DFT results

We ran LAK ΔSCF on r2SCAN geometries on a Zn atom (neighbours O at 1.92, 1.93 and 1.98 Å; H at 1.75 Å; nearest metal Ga at 2.96 Å; 1.75 Å from the defect) at an O vacancy holding two H (charge 0; as two H on metals; the missing O was bonded to 4 In; nearest metals In at 2.1 Å, In at 2.2 Å, In at 2.4 Å, In at 2.6 Å and In at 3.8 Å) in a-InGaZnO (In:Ga:Zn = 3:1:1) (remark: not checked against measurements; a learned potential made the glass; the structure isn't a minimum in HSE06) and found that its ΔEB(Zn 2p) with respect to the pristine-film Zn average is 0.02 eV.
When a Zn atom (neighbours O at 1.90, 1.94 and 2.09 Å; H at 1.68 Å; nearest metal Zn at 3.04 Å; 1.68 Å from the defect) at an O vacancy holding one H (charge +1; as H on metal; the missing O was bonded to 1 Ga and 3 Zn; nearest metals Zn at 1.7 Å, Zn at 2.3 Å, Zn at 2.5 Å, Zn at 2.6 Å and Ga at 3.3 Å) in amorphous Ga-Zn oxide (Ga:Zn = 1:2) is calculated with LAK ΔSCF on r2SCAN geometries (remark: not checked against measurements; a learned potential made the glass; includes a lasting rearrangement of the glass; without the cell's charged background, about 0.2 eV higher per unit of positive charge), the ΔEB(Zn 2p) with respect to the pristine-film Zn average is -0.04 eV.